formula & space group & system & theory & remark & result \\
\hline
4H-PbI2 & - & nanosheet, 1 layer & GLLB-SC & - & hole mass (harmonic mean over directions) 1.256 m_e \\
monoclinic MgSn2GeO4 & Pm & nanosheet, 1 layer & r2SCAN+rVV10 & - & hole mass (harmonic mean over directions) 4.571 m_e \\
monoclinic ordered SnS0.5Se1.5 & Cm & nanosheet, 2 layers & TPSS & - & hole mass (harmonic mean over directions) 0.371 m_e \\
Ga3Al2As3P2 & Cm & - & PBE+D3(BJ) & - & hole mass (harmonic mean over directions) 0.199 m_e; energy of mixing from Ga3Al2P5 and Ga3Al2As5 in the Cm structure 9.193 meV/atom \\
orthorhombic Al3InAs2Sb2 & Fmm2 & - & DFT (PBE) & - & hole mass (harmonic mean over directions) 0.115 m_e; energy of mixing from In2AsSb and Al2AsSb in the P-4m2 structure 5.518 meV/atom \\
monoclinic In2AlPAs2 & Cm & - & PBE+D3(BJ) & - & hole mass (harmonic mean over directions) 0.094 m_e \\
PbF4 & I4/mmm & sheet, 2 layers & PBE+D3(BJ) & doubtful & hole mass (harmonic mean over directions) 5.549 m_e \\
LaLu5Sc2O12 & Cm & - & DFT (PBE) & doubtful & hole mass (harmonic mean over directions) 2.286 m_e \\